Simulation summary

| crystal | theory | smallest bond length between C of the adsorbate and Cu of the surface [Å] | smallest bond length between C of the adsorbate and Al of the surface [Å] | longest C–C bond in the adsorbed species [Å] | intramolecular C–H bond length of the adsorbed species [Å] | intramolecular C–F bond length of the adsorbed species [Å] |
|---|---|---|---|---|---|---|
| CCCHCCF adsorbate on Al/Cu-terminated θ-phase CuAl2(101) | rev-vdW-DF2 | 2.08 | 2.02 | 1.46 | 1.09 | 1.38 |